| Crystal | Symmetry | Method | Result |
|---|---|---|---|
| lead magnoniobate | Cm | r2SCAN meta-GGA | atomic volume 13.5 Å³/atom |
| CaScSb | P4/nmm | r2SCAN+rVV10 | unscreened plasma frequency 0.71 eV; rms band velocity at the Fermi level 1.63 ×10⁵ m/s; ρλ 171 ×10⁻¹⁶ Ω m²; lowest free-carrier plasma energy 0.65 eV; maximum plasma frequency 0.82 eV; ρλ product along the best axis 136 ×10⁻¹⁶ Ω m² |
| BaCo2N4Sr4 | P4/ncc | r2SCAN meta-GGA | formation energy per atom -0.67 eV/atom |
| FeIrGa | P-62m | r2SCAN meta-GGA | unscreened intraband plasma energy 3.95 eV; smallest eigenvalue of the unscreened plasma frequency tensor 3.83 eV; first (lowest) plasmon energy 19.35 eV; solar absorptance αs (opaque) 42 %; visible transmittance T_vis at a film thickness of 10 nm 19 %; hyperbolic spectral bandwidth Δ(ħω) 0.00 eV |